DFT results

Calculations on Ca_{Ga}–Fe_{Ga} in wurtzite GaN (charge 0, spin 2, about Cs symmetry, nucleus: Ga with 4 N at 1.94 to 1.96 Å, 3.21 Å from the atom with the most spin, mean of 2 alike) with PBEsol on HSE06 geometries yield a CQ(⁶⁹Ga) of 7.76 MHz and a spin-up minus spin-down electron count in the atom's Voronoi cell of 0.016 electrons.
With DD-PBE0 on HSE06 geometries, we obtain for Li_{Ga}–Hᵢ in monoclinic Ga₂O₃ (charge 0, spin 1/2, on the Ga site with 4 O at a mean 1.84 Å, about C1 symmetry, nucleus: Ga with 4 O at 1.83 to 1.86 Å, 3.28 Å from the atom with the most spin) (remark: the sign means little, as η is near 1) a CQ(⁶⁹Ga) of 15.9 MHz.